Relaxed structures from a DFT study of these cases:
- an N vacancy with added 2 H near the interface of Al2O3 on GaN(0001)
- an N vacancy near the interface of Al2O3 on GaN(0001)

They can include metastable forms and reference structures, such as a clean host or a free molecule. Learned potentials proposed many of the starting structures, and made any amorphous part.

A periodic cell (Al52Ga75H6N74O79, charge +1), relaxed in r2SCAN:
286
Lattice="11.4785 0 0 -0.4415 11.47 0 -0.3313 -0.3754 23.6772" pbc="T T T"
N 7.862 5.5 0.026
N 0.798 10.095 0.035
N 8.737 2.455 0.097
N 2.525 4.005 0.081
N 10.953 4.787 0.126
N 6.968 8.557 0.145
N 6.54 0.171 0.229
N 0.336 1.687 0.182
N 4.757 6.265 0.15
N 1.687 7.062 0.241
N 3.912 9.368 0.188
N 10.051 7.835 0.278
N 9.159 10.89 0.28
Ga 5.165 1.487 0.673
Ga 2.157 2.191 0.697
Ga 7.357 3.74 0.67
Ga 4.318 4.47 0.74
Ga 2.55 10.627 0.747
Ga 8.299 0.731 0.846
Ga 10.47 3.004 0.759
Ga 1.225 5.244 0.798
Ga 9.573 6.01 0.796
Ga 6.558 6.753 0.768
Ga 3.486 7.571 0.805
Ga 0.346 8.36 0.824
Ga 5.674 9.828 0.831
Ga 10.968 11.338 0.799
Ga 8.688 9.083 0.881
N 5.184 1.442 2.661
N 2.107 2.193 2.661
N 10.491 2.963 2.707
N 7.392 3.729 2.671
N 4.308 4.489 2.7
N 1.22 5.256 2.736
N 9.599 6.018 2.743
N 6.524 6.787 2.729
N 3.434 7.558 2.742
N 2.539 10.616 2.709
N 10.948 11.368 2.74
N 8.28 0.687 2.773
N 0.349 8.328 2.757
N 8.717 9.086 2.805
N 5.647 9.85 2.766
Ga 3.43 0.933 3.334
Ga 0.347 1.695 3.344
Ga 5.636 3.215 3.33
Ga 2.551 3.967 3.336
Ga 6.501 0.181 3.367
Ga 8.716 2.479 3.365
Ga 10.924 4.743 3.36
Ga 7.83 5.499 3.361
Ga 4.755 6.271 3.353
Ga 1.668 7.041 3.373
Ga 10.055 7.801 3.385
Ga 6.953 8.563 3.412
Ga 3.867 9.347 3.37
Ga 0.792 10.106 3.397
Ga 9.169 10.879 3.394
N 6.501 0.171 5.32
N 3.42 0.93 5.294
N 0.335 1.685 5.301
N 8.716 2.456 5.324
N 5.632 3.221 5.295
N 2.543 3.962 5.289
N 10.904 4.734 5.307
N 7.828 5.515 5.319
N 4.74 6.286 5.311
N 1.649 7.024 5.315
N 10.056 7.801 5.338
N 3.858 9.338 5.325
N 0.777 10.092 5.343
N 9.164 10.868 5.346
N 6.957 8.577 5.363
Ga 5.178 1.444 5.946
Ga 4.303 4.497 5.922
Ga 1.202 5.226 5.909
Ga 11.375 -0.093 5.962
Ga 8.268 0.668 5.964
Ga 2.093 2.189 5.952
Ga 10.489 2.948 5.954
Ga 7.392 3.733 5.952
Ga 9.595 6.02 5.956
Ga 6.503 6.787 5.962
Ga 3.401 7.55 5.952
Ga 0.345 8.298 5.979
Ga 8.74 9.076 5.981
Ga 5.621 9.86 5.966
Ga 2.544 10.623 5.954
N 1.167 5.162 7.835
N -0.101 -0.107 7.913
N 8.26 0.648 7.927
N 5.168 1.455 7.902
N 2.081 2.177 7.919
N 10.483 2.92 7.917
N 7.395 3.739 7.911
N 4.297 4.519 7.878
N 9.586 6.024 7.916
N 6.492 6.806 7.921
N 3.359 7.555 7.91
N 0.362 8.283 7.94
N 8.761 9.066 7.946
N 5.612 9.872 7.926
N 2.539 10.633 7.902
Ga 8.71 2.436 8.528
Ga 5.614 3.24 8.508
Ga 2.545 3.965 8.496
Ga 10.872 4.716 8.526
Ga 4.704 6.319 8.518
Ga 6.962 8.605 8.517
Ga 3.833 9.341 8.528
Ga 0.788 10.09 8.536
Ga 6.479 0.198 8.581
Ga 3.417 0.933 8.564
Ga 0.326 1.651 8.591
Ga 7.819 5.535 8.552
Ga 1.613 6.902 8.601
Ga 10.095 7.777 8.595
Ga 9.179 10.869 8.563
N 3.391 0.987 10.535
N 8.718 2.45 10.471
N 5.607 3.294 10.451
N 2.565 4.018 10.466
N 10.84 4.734 10.507
N 7.781 5.571 10.526
N 4.622 6.421 10.473
N 6.994 8.653 10.459
N 3.835 9.402 10.482
N 0.824 10.114 10.479
N 9.203 10.876 10.521
N 6.442 0.267 10.563
N 0.318 1.629 10.598
N 10.217 7.762 10.59
Ga 1.196 5.362 10.808
Ga 7.391 3.739 11.023
Ga 8.808 9.08 11.043
Ga 2.075 2.268 11.13
Ga 10.465 2.932 11.102
Ga 4.325 4.604 11.052
Ga 6.435 6.881 11.072
Ga 3.241 7.686 11.136
Ga 5.63 9.908 11.071
Ga 8.267 0.669 11.176
Ga 5.094 1.584 11.21
Ga 0.647 8.294 11.167
Ga 2.539 10.679 11.161
Ga 9.55 6.026 11.251
Ga -0.52 11.26 11.263
H 8.35 0.611 12.711
O 1.057 5.192 12.744
O 7.345 3.342 12.856
O 4.888 4.859 12.855
O 6.536 7.327 12.86
O 8.979 8.918 12.89
O 5.327 9.885 12.896
O 4.627 2.141 13.026
O 1.838 2.551 12.961
O 10.418 3.018 13.046
O 3.8 7.457 13.041
O 9.058 6.113 13.127
O -0.238 10.62 13.093
O 2.587 10.848 13.07
H 3.11 7.927 13.536
Al 5.695 3.408 13.692
Al 0.534 3.634 13.728
Al 8.101 7.598 13.678
Al 8.78 2.891 13.842
O 0.355 8.024 13.887
Al 5.369 8.313 13.896
Al 4.176 10.79 13.941
Al 10.343 9.243 13.996
Al 0.852 6.325 14.068
Al 4.075 5.769 14.16
Al 1.628 -0.22 14.293
Al 2.985 2.498 14.346
H 0.928 8.699 14.466
O 8.643 1.342 14.743
O -0.305 5.175 14.825
O 2.443 6.202 14.847
O 5.534 0.426 14.948
Al 9.314 5.713 14.928
O 6.951 8.595 14.886
O 4.095 3.963 14.966
O 4.207 9.328 14.982
O 0.395 0.841 15.071
O 5.105 6.812 15.116
O 9.525 7.631 15.087
O 3.061 0.877 15.157
O 6.563 2.988 15.232
O 8.943 3.988 15.163
O 9.44 10.255 15.215
O 1.43 3.184 15.279
Al 10.143 0.527 15.355
O 1.103 9.826 15.357
Al 7.006 1.162 15.557
O 7.513 5.915 15.63
Al 7.958 9.617 15.966
Al 6.522 7.287 16.193
Al 7.452 4.199 16.295
Al 4.484 0.854 16.45
O 7.256 11.085 16.533
Al 0.69 1.995 16.558
Al -0.184 5.024 16.635
Al 2.385 6.484 16.611
Al 4.061 9.141 16.701
O 10.376 1.414 16.829
Al 4.374 4.035 16.75
O 9.709 5.817 16.913
O 0.708 6.448 16.916
O 2.58 8.196 16.948
Al 9.653 7.609 17.025
Al 1.061 9.225 16.982
O 7.983 8.258 17.109
O 6.141 1.418 17.164
O 3.847 2.42 17.202
O 5.951 4.564 17.397
O 5.338 8.058 17.374
O 10.822 8.93 17.386
O 3.959 10.767 17.424
O 0.002 3.515 17.476
O 3.247 5.233 17.474
O 8.527 3.803 17.754
O 1.567 1.385 18.046
Al 9.604 2.448 17.999
Al 7.153 0.372 18.057
O 1.606 9.905 18.55
O 8.513 1.187 18.722
Al 9.065 5.351 18.677
Al 3.299 2.333 18.897
O 9.731 7.235 18.946
Al 5.082 7.689 19.098
Al 10.294 9.318 19.094
Al 1.547 0.03 19.226
Al 5.902 4.654 19.244
O 5.908 10.8 19.227
O 2.131 3.669 19.33
O 8.695 10.124 19.327
O -0.612 11.036 19.286
Al 0.316 3.479 19.383
O 10.728 4.971 19.381
Al 2.945 5.309 19.407
O 3.763 8.831 19.43
Al 4.086 10.676 19.357
O 10.588 2.192 19.489
O 4.659 6.027 19.457
O 1.697 6.644 19.465
O 3.409 0.643 19.584
O 4.788 3.286 19.642
Al 9.869 0.503 19.666
O 7.561 5.216 19.697
Al 1.963 8.448 19.676
Al -0.177 6.668 19.79
O 6.524 8.104 19.937
Al 7.125 9.702 19.858
O 0.126 8.503 20.054
O 1.581 -0.243 21.143
O 6.733 2.093 21.313
O 0.539 3.645 21.299
O 3.052 5.128 21.306
O 3.975 10.642 21.317
O 9.325 0.633 21.395
O 5.818 4.77 21.495
O 10.776 6.311 21.523
O 2.042 8.673 21.48
O 3.415 2.296 21.57
Al 5.236 2.934 21.551
O 8.973 3.857 21.57
O 7.252 9.773 21.627
Al 3.171 0.477 21.694
Al 7.619 5.137 21.652
O 8.031 6.929 21.719
O 4.837 7.657 21.732
O 10.04 9.274 21.725
Al 0.481 9.618 21.771
Al 8.344 2.134 21.887
Al 2.236 3.64 21.877
Al 10.611 4.52 21.933
Al 6.644 8.081 21.888
Al 4.491 5.903 21.966
Al 3.674 9.022 22.015
Al 9.641 7.532 22.13
Al 8.775 10.486 22.142
H -0.016 1.283 22.838
H 6.244 -0.236 22.885
H 1.352 6.711 22.898
N 5.267 2.867 23.639
N 3.097 0.511 23.656

A periodic cell (Al52Ga75H6N74O79, charge +1), relaxed in r2SCAN:
286
Lattice="11.4785 0 0 -0.4415 11.47 0 -0.3313 -0.3754 23.6772" pbc="T T T"
N 7.864 5.496 0.032
N 0.796 10.088 0.037
N 8.741 2.451 0.106
N 2.529 4 0.09
N 10.958 4.783 0.122
N 6.966 8.553 0.148
N 6.544 0.167 0.232
N 0.341 1.68 0.189
N 4.756 6.262 0.155
N 1.69 7.059 0.248
N 3.908 9.365 0.189
N 10.051 7.831 0.286
N 9.157 10.883 0.288
Ga 5.167 1.479 0.674
Ga 2.162 2.186 0.704
Ga 7.362 3.734 0.671
Ga 4.322 4.466 0.746
Ga 10.479 3.002 0.76
Ga 1.228 5.241 0.801
Ga 9.581 6.003 0.798
Ga 6.56 6.748 0.768
Ga 3.489 7.568 0.813
Ga 0.348 8.354 0.83
Ga 5.674 9.823 0.829
Ga 2.548 10.622 0.751
Ga 10.969 11.331 0.802
Ga 8.304 0.727 0.853
Ga 8.689 9.077 0.887
N 5.2 1.431 2.664
N 2.126 2.187 2.67
N 10.514 2.961 2.712
N 7.412 3.722 2.67
N 4.327 4.483 2.707
N 1.241 5.255 2.741
N 9.626 6.013 2.747
N 6.545 6.781 2.731
N 2.553 10.609 2.716
N 10.967 11.362 2.745
N 8.299 0.681 2.781
N 3.452 7.553 2.752
N 0.369 8.323 2.765
N 8.738 9.08 2.811
N 5.66 9.843 2.767
Ga 3.448 0.924 3.341
Ga 5.659 3.205 3.325
Ga 2.567 3.963 3.34
Ga 6.52 0.172 3.37
Ga 0.367 1.688 3.351
Ga 8.741 2.474 3.364
Ga 10.95 4.739 3.371
Ga 7.858 5.492 3.353
Ga 4.778 6.265 3.354
Ga 1.688 7.037 3.386
Ga 10.079 7.797 3.393
Ga 6.973 8.562 3.409
Ga 3.883 9.343 3.377
Ga 0.81 10.099 3.411
Ga 9.192 10.873 3.399
N 6.534 0.156 5.324
N 3.448 0.916 5.303
N 0.369 1.678 5.309
N 8.759 2.449 5.322
N 5.673 3.204 5.288
N 2.572 3.957 5.295
N 10.954 4.732 5.322
N 7.88 5.505 5.308
N 4.784 6.275 5.314
N 1.688 7.022 5.336
N 10.099 7.8 5.35
N 3.885 9.331 5.335
N 6.995 8.578 5.357
N 0.807 10.084 5.362
N 9.203 10.864 5.35
Ga 5.21 1.429 5.943
Ga 7.435 3.726 5.938
Ga 4.341 4.476 5.903
Ga 1.247 5.228 5.938
Ga 6.564 6.781 5.934
Ga 8.304 0.662 5.957
Ga 2.127 2.183 5.957
Ga 10.529 2.947 5.962
Ga 9.643 6.019 5.962
Ga 3.447 7.54 5.957
Ga 0.384 8.293 6.013
Ga 8.779 9.075 5.986
Ga 5.65 9.845 5.971
Ga 2.57 10.612 5.979
Ga -0.51 11.374 5.983
N -0.057 -0.102 7.939
N 8.303 0.645 7.915
N 5.207 1.431 7.896
N 2.127 2.176 7.923
N 10.54 2.931 7.926
N 7.455 3.734 7.893
N 4.352 4.482 7.853
N 1.239 5.179 7.882
N 9.658 6.034 7.92
N 6.591 6.797 7.882
N 3.449 7.521 7.925
N 8.812 9.069 7.949
N 5.641 9.841 7.934
N 2.568 10.612 7.935
N 0.427 8.27 7.991
Ga 4.824 6.266 8.426
Ga 8.764 2.429 8.516
Ga 5.679 3.215 8.482
Ga 2.607 3.951 8.512
Ga 10.935 4.73 8.544
Ga 7.901 5.523 8.537
Ga 7.017 8.594 8.514
Ga 6.526 0.169 8.557
Ga 3.453 0.924 8.57
Ga 0.379 1.663 8.61
Ga 1.715 6.918 8.632
Ga 10.14 7.787 8.63
Ga 3.861 9.312 8.559
Ga 0.812 10.083 8.599
Ga 9.216 10.872 8.572
N 5.697 3.254 10.414
N 4.944 6.236 10.371
N 6.486 0.2 10.517
N 3.43 1 10.539
N 8.779 2.443 10.456
N 2.643 4.008 10.486
N 10.93 4.778 10.52
N 7.908 5.541 10.509
N 7.025 8.648 10.457
N 3.791 9.345 10.524
N 0.787 10.171 10.543
N 9.22 10.904 10.525
N 0.378 1.692 10.623
H 4.299 6.973 10.627
N 10.18 7.802 10.616
Ga 1.303 5.376 10.85
Ga 7.463 3.729 11
Ga 10.508 2.977 11.098
Ga 4.412 4.515 11.056
Ga 6.629 6.853 11.082
Ga 8.8 9.133 11.113
Ga 5.622 9.859 11.062
Ga 8.283 0.67 11.166
Ga 5.194 1.525 11.154
Ga 2.141 2.286 11.21
Ga 2.521 10.739 11.191
Ga -0.089 -0.107 11.28
Ga 9.621 6.042 11.289
Ga 2.667 8.021 11.398
Ga 0.325 8.485 11.501
H 8.323 0.645 12.703
O 7.418 3.386 12.839
O 1.088 5.183 12.75
O 4.884 1.973 12.926
O 4.875 4.772 12.875
O 6.595 7.339 12.854
O 5.342 9.877 12.885
O 10.426 3.043 13.042
O 3.784 7.418 12.983
O 9.036 9.004 12.954
O 1.877 2.606 13.056
O 9.051 6.139 13.139
O -0.237 10.702 13.068
O 2.576 10.871 13.113
O 0.105 7.925 13.375
Al 5.761 3.323 13.611
H 3.172 7.813 13.636
Al 0.499 3.702 13.74
Al 8.164 7.668 13.692
Al 8.803 2.898 13.851
Al 5.377 8.287 13.865
Al 4.197 10.792 13.916
Al 0.775 6.417 13.97
Al 4.026 5.713 14.148
Al 10.519 9.264 14.133
Al 1.116 11.239 14.308
Al 2.779 2.566 14.605
O 8.606 1.353 14.748
O -0.327 5.231 14.795
O 2.378 6.268 14.796
Al 9.295 5.726 14.938
O 6.939 8.591 14.89
O 4.194 9.312 14.949
O 5.476 0.413 14.995
O 3.954 3.962 15.003
O 0.337 0.881 15.089
O 5.082 6.782 15.065
O 9.557 7.631 15.138
O 2.965 0.901 15.241
O 6.523 2.999 15.215
O 8.943 3.99 15.179
O 9.406 10.261 15.248
O 0.714 9.778 15.288
Al 10.088 0.52 15.377
O 1.271 3.25 15.375
Al 6.962 1.166 15.563
O 7.501 5.912 15.644
Al 7.933 9.619 15.984
Al 6.489 7.277 16.176
Al 7.427 4.201 16.294
Al 4.443 0.859 16.473
O 7.213 11.092 16.542
Al 0.575 1.978 16.619
Al -0.197 5.002 16.606
Al 2.335 6.517 16.568
Al 4.02 9.143 16.672
Al 4.335 4.065 16.765
O 10.3 1.384 16.873
O 9.695 5.795 16.936
O 0.678 6.427 16.945
O 2.503 8.245 16.859
Al 0.951 9.22 16.924
Al 9.603 7.587 17.058
O 7.933 8.246 17.12
O 6.104 1.438 17.176
O 3.801 2.444 17.212
O 5.277 8.033 17.344
O 5.918 4.574 17.396
O 10.749 8.91 17.432
O 3.925 10.761 17.418
O -0.104 3.508 17.515
O 3.216 5.285 17.457
O 8.471 3.797 17.768
Al 9.556 2.458 18.033
Al 7.116 0.384 18.065
O 1.501 1.397 18.073
O 1.542 9.901 18.506
Al 9.044 5.339 18.693
O 8.462 1.194 18.758
Al 3.283 2.347 18.922
O 9.686 7.202 18.976
Al 5.048 7.686 19.079
Al 10.258 9.325 19.121
Al 1.511 0.021 19.223
Al 5.881 4.652 19.246
O 5.872 10.798 19.224
O 2.106 3.687 19.313
O 8.659 10.127 19.337
Al 4.055 10.669 19.346
O -0.648 11.037 19.314
Al 0.286 3.466 19.402
O 10.691 4.952 19.445
Al 2.907 5.331 19.399
O 3.72 8.826 19.399
O 10.544 2.188 19.521
O 4.633 6.023 19.461
O 1.663 6.655 19.469
O 3.38 0.638 19.568
O 4.78 3.277 19.647
Al 9.83 0.501 19.681
O 7.536 5.208 19.712
Al 1.92 8.46 19.656
Al -0.208 6.663 19.801
O 6.484 8.107 19.929
Al 7.088 9.705 19.861
O 0.093 8.504 20.065
O 1.568 -0.252 21.142
O 6.723 2.088 21.327
O 0.535 3.624 21.311
O 3.029 5.129 21.307
O 3.953 10.633 21.305
O 9.301 0.624 21.412
O 5.8 4.766 21.507
O 10.774 6.318 21.546
O 2.025 8.672 21.469
O 3.4 2.29 21.562
Al 5.228 2.931 21.558
O 8.959 3.855 21.582
O 7.226 9.768 21.631
Al 3.155 0.469 21.692
Al 7.604 5.133 21.655
O 8.015 6.927 21.72
O 4.817 7.654 21.735
O 10.017 9.27 21.732
Al 0.464 9.611 21.772
Al 8.337 2.132 21.895
Al 2.227 3.639 21.888
Al 10.603 4.52 21.919
Al 6.625 8.075 21.886
Al 4.472 5.9 21.967
Al 3.653 9.017 22.014
Al 9.626 7.528 22.139
Al 8.752 10.478 22.149
H -0.009 1.278 22.844
H 6.253 -0.239 22.888
H 1.354 6.709 22.904
N 5.266 2.86 23.645
N 3.097 0.506 23.657

A periodic cell (Al52Ga75H6N74O79, charge +1), relaxed in r2SCAN:
286
Lattice="11.4785 0 0 -0.4415 11.47 0 -0.3313 -0.3754 23.6772" pbc="T T T"
N 7.864 5.49 0.034
N 0.793 10.081 0.036
N 8.743 2.446 0.107
N 2.529 3.995 0.076
N 10.956 4.775 0.121
N 6.963 8.546 0.147
N 6.54 0.163 0.225
N 0.337 1.676 0.184
N 4.747 6.257 0.161
N 1.685 7.056 0.246
N 3.904 9.359 0.185
N 10.047 7.825 0.289
N 9.154 10.878 0.285
Ga 5.161 1.473 0.667
Ga 2.157 2.184 0.697
Ga 7.36 3.729 0.667
Ga 4.315 4.462 0.745
Ga 2.544 10.618 0.744
Ga 8.3 0.722 0.846
Ga 10.478 2.997 0.762
Ga 1.227 5.237 0.793
Ga 9.58 5.997 0.798
Ga 6.555 6.742 0.765
Ga 3.482 7.566 0.814
Ga 0.344 8.35 0.83
Ga 5.668 9.819 0.821
Ga 10.966 11.327 0.796
Ga 8.685 9.072 0.884
N 5.188 1.432 2.656
N 2.115 2.191 2.665
N 10.506 2.961 2.711
N 7.401 3.72 2.662
N 4.313 4.484 2.705
N 1.232 5.258 2.734
N 9.617 6.011 2.746
N 6.531 6.78 2.725
N 2.542 10.611 2.711
N 10.959 11.363 2.739
N 8.289 0.682 2.772
N 3.44 7.555 2.752
N 0.359 8.324 2.766
N 8.728 9.081 2.808
N 5.647 9.845 2.758
Ga 3.436 0.926 3.334
Ga 0.357 1.687 3.348
Ga 5.646 3.206 3.315
Ga 2.553 3.967 3.339
Ga 7.844 5.49 3.342
Ga 6.51 0.173 3.359
Ga 8.73 2.475 3.357
Ga 10.945 4.739 3.367
Ga 4.764 6.267 3.352
Ga 1.677 7.038 3.387
Ga 10.067 7.797 3.388
Ga 6.958 8.562 3.394
Ga 3.871 9.346 3.373
Ga 0.799 10.101 3.407
Ga 9.183 10.877 3.389
N 6.522 0.163 5.311
N 3.429 0.923 5.298
N 0.351 1.681 5.308
N 8.744 2.459 5.314
N 5.654 3.211 5.275
N 2.547 3.972 5.294
N 10.946 4.737 5.319
N 7.855 5.506 5.292
N 4.762 6.284 5.314
N 1.669 7.032 5.338
N 10.077 7.802 5.346
N 6.97 8.582 5.338
N 3.867 9.338 5.332
N 9.191 10.875 5.339
N 0.79 10.088 5.36
Ga 8.291 0.672 5.947
Ga 5.197 1.437 5.926
Ga 2.108 2.196 5.947
Ga 7.414 3.73 5.931
Ga 4.321 4.481 5.894
Ga 9.616 6.01 5.938
Ga 6.546 6.787 5.925
Ga -0.083 -0.093 5.984
Ga 10.512 2.954 5.957
Ga 1.229 5.246 5.954
Ga 3.426 7.551 5.963
Ga 0.362 8.301 6.008
Ga 8.748 9.087 5.953
Ga 5.634 9.854 5.958
Ga 2.553 10.619 5.977
N 4.325 4.487 7.838
N -0.07 -0.1 7.947
N 8.293 0.661 7.906
N 5.194 1.442 7.873
N 2.102 2.203 7.91
N 10.519 2.948 7.922
N 7.426 3.736 7.883
N 1.217 5.225 7.91
N 9.614 6.011 7.886
N 6.569 6.807 7.87
N 3.418 7.538 7.939
N 8.764 9.092 7.906
N 5.624 9.858 7.916
N 2.547 10.623 7.934
N 0.373 8.281 7.996
Ga 4.801 6.269 8.408
Ga 6.514 0.186 8.539
Ga 3.437 0.952 8.533
Ga 8.741 2.447 8.519
Ga 5.653 3.223 8.476
Ga 2.58 3.98 8.516
Ga 7.862 5.517 8.54
Ga 10.052 7.779 8.526
Ga 6.985 8.606 8.505
Ga 0.357 1.681 8.591
Ga 10.912 4.746 8.55
Ga 3.855 9.33 8.557
Ga 0.799 10.076 8.615
Ga 9.193 10.876 8.553
Ga 1.679 6.974 8.666
N 4.934 6.215 10.335
N 5.668 3.258 10.402
N 7.001 8.665 10.447
N 6.497 0.236 10.493
N 3.435 1.077 10.491
N 8.756 2.467 10.46
N 2.604 4.054 10.481
N 10.909 4.796 10.524
N 7.85 5.528 10.512
N 9.946 7.734 10.487
N 3.833 9.421 10.507
N 9.212 10.901 10.518
N 0.354 1.713 10.604
H 4.233 6.889 10.603
N 0.829 10.194 10.562
H 10.899 7.98 10.75
Ga 1.276 5.434 10.899
Ga 7.411 3.727 11.039
Ga 5.201 1.545 11.147
Ga 10.483 2.994 11.108
Ga 4.39 4.514 11.054
Ga 6.583 6.869 11.082
Ga 8.756 9.148 11.13
Ga 5.643 9.906 11.051
Ga 2.598 10.823 11.105
Ga -0.086 -0.098 11.183
Ga 8.281 0.696 11.16
Ga 2.119 2.321 11.182
Ga 9.554 5.988 11.293
Ga 2.917 8.113 11.623
Ga 0.909 9.063 12.237
H 8.337 0.629 12.693
O 1.061 5.129 12.762
O 4.054 7.391 12.833
O 6.642 7.356 12.846
O 4.858 1.888 12.93
O 7.326 3.367 12.865
O 4.8 4.728 12.885
O 5.371 9.951 12.874
O 1.851 2.544 13.028
O 10.382 3.025 13.044
O 9.069 8.973 12.957
O -0.115 10.504 13.053
O 2.572 10.884 13.086
O 9.069 6.124 13.154
O 0.108 7.856 13.469
Al 5.62 3.282 13.724
Al 0.483 3.646 13.742
Al 8.167 7.653 13.695
Al 5.356 8.332 13.82
Al 8.73 2.891 13.862
Al 4.069 5.98 13.928
Al 4.213 10.855 13.907
Al 0.827 6.348 14.008
Al 10.468 9.146 14.245
Al 1.152 11.212 14.398
Al 2.789 2.473 14.554
O 8.592 1.322 14.735
O 2.459 6.189 14.735
O -0.31 5.181 14.811
Al 9.323 5.703 14.945
O 6.955 8.599 14.881
O 4.236 9.374 14.938
O 5.463 0.453 15.035
O 0.306 0.838 15.031
O 4.09 3.648 14.986
O 5.102 6.808 15.067
O 6.6 2.968 15.236
O 8.952 3.981 15.185
O 9.571 7.632 15.152
O 2.942 0.82 15.257
O 1.301 3.182 15.345
O 0.723 9.732 15.329
O 9.401 10.252 15.265
Al 10.067 0.518 15.372
Al 6.966 1.168 15.597
O 7.53 5.918 15.668
Al 7.917 9.622 15.994
Al 6.494 7.284 16.155
Al 7.444 4.195 16.298
Al 4.44 0.844 16.521
Al 2.437 6.489 16.492
Al 0.586 1.967 16.602
Al -0.148 5.025 16.621
Al 4.058 9.149 16.644
O 7.212 11.093 16.561
Al 4.344 3.971 16.73
O 10.298 1.426 16.835
O 0.75 6.474 16.814
O 2.575 8.212 16.841
O 9.741 5.798 16.948
Al 0.98 9.109 16.94
Al 9.589 7.579 17.082
O 7.936 8.251 17.126
O 6.106 1.434 17.217
O 3.794 2.387 17.295
O 5.304 8.042 17.344
O 5.918 4.527 17.379
O 3.225 5.217 17.413
O 10.759 8.871 17.45
O 3.939 10.739 17.444
O -0.029 3.526 17.512
O 8.494 3.801 17.775
O 1.455 1.317 18.027
Al 9.555 2.446 18.036
Al 7.117 0.374 18.091
O 1.551 9.841 18.509
Al 9.059 5.327 18.703
O 8.48 1.179 18.761
Al 3.371 2.342 19.018
O 9.678 7.182 18.997
Al 5.057 7.67 19.067
Al 10.264 9.305 19.134
Al 1.517 -0.016 19.192
Al 5.897 4.643 19.214
O 5.879 10.781 19.244
O 2.139 3.65 19.336
O 8.664 10.11 19.339
O -0.642 11.008 19.326
Al 0.31 3.448 19.389
O 10.71 4.939 19.444
Al 2.914 5.313 19.369
O 4.638 6.001 19.422
O 1.653 6.627 19.439
O 3.729 8.797 19.428
Al 4.061 10.638 19.356
O 10.56 2.177 19.506
O 3.377 0.609 19.574
Al 9.847 0.487 19.684
O 4.84 3.262 19.681
O 7.539 5.197 19.71
Al 1.929 8.428 19.669
Al -0.21 6.646 19.823
O 6.488 8.084 19.932
Al 7.096 9.68 19.861
O 0.096 8.477 20.081
O 1.572 -0.28 21.136
O 6.733 2.068 21.345
O 0.537 3.611 21.306
O 3.037 5.127 21.292
O 3.955 10.617 21.312
O 9.314 0.615 21.413
O 3.405 2.279 21.532
O 5.805 4.768 21.529
O 2.025 8.639 21.479
Al 5.252 2.932 21.577
O 8.962 3.844 21.578
O 10.772 6.301 21.557
O 7.23 9.752 21.63
Al 3.152 0.451 21.682
Al 7.605 5.125 21.657
O 8.018 6.916 21.723
O 4.821 7.637 21.739
O 10.017 9.257 21.733
Al 0.467 9.594 21.771
Al 8.347 2.121 21.899
Al 2.233 3.634 21.869
Al 10.606 4.502 21.92
Al 6.625 8.061 21.886
Al 4.471 5.89 21.977
Al 3.655 8.998 22.009
Al 9.626 7.518 22.142
Al 8.753 10.467 22.146
H -0.015 1.275 22.84
H 6.247 -0.241 22.881
H 1.351 6.712 22.903
N 3.092 0.503 23.649
N 5.262 2.857 23.644
